Ba4 Bi2 O9 (P-3m1, #164); DFT-HSE06; computed minimum direct energy gap: 1.70 eV